Simulation summary

formula & symmetry & system & functional & e²qQ/h for ⁶⁹Ga [MHz] & N↑ − N↓ in the atom's Voronoi cell [electrons] \\
\hline
wurtzite GaN & P63mc & As on N's site next to B on Ga's site, charge +1, spin 1/2, about Cs symmetry, nucleus: Ga with 3 N at 1.92 to 1.93 Å and 1 As at 2.31 Å, 2.31 Å from the atom with the most spin, mean of 2 alike & PBEsol on HSE06 geometries & 11.1 & 0.014 \\